La₂Sb(0 0 1) surface [I4/mmm] / RPBE (remark: on (001), nearest to La) / energy of CH4's fragments side by side in RPBE: 0.44 eV
ZrTaC₂(101̄4) surface [R3̄m] / RPBE / energy of CH4's fragments side by side in RPBE: 1.20 eV
Nd₂NiIrC₄(1 0 0) surface [Pmm2] / RPBE / energy of CH4's fragments side by side in RPBE: 0.14 eV
MgRh₃Te₆(0001) surface [R3̄] / RPBE (remark: on (0001), nearest to Mg and Te) / energy of CH4's fragments side by side in RPBE: 1.32 eV